DFT results

## amorphous 2:1:1 indium-gallium-zinc oxide, O atom (bonded to 2 In and 2 Zn at 1.91 to 2.28 Å), defect-free, melt-quenched sample 1
DFT (r2SCAN) results
remark: such values missed their lab check; a learned potential made the glass; the sign means little, as η is near 1
quadrupole coupling C_Q of ¹⁷O: 2.22 MHz
field-gradient asymmetry η: 0.94